compound & symmetry & case & method & remark & net magnetic moment μ [μ_B/atom] \\
\hline
AlRuBi$_{2}$O$_{6}$ & R-3 & +1.5% (0001) biaxial strain, out-of-plane dimension fixed & revTPSS & - & 0.1 \\
Cu4O3 & I41/amd & - & DFT-PBEsol & - & 0.1 \\
Pb$_{2}$ZnFeO$_{6}$ & R3 & - & hybrid DFT (HSE06) & - & 0.4 \\
NiV$_{3}$S$_{6}$ & R-3 & - & hybrid DFT (HSE06) & doubtful & 0.3 \\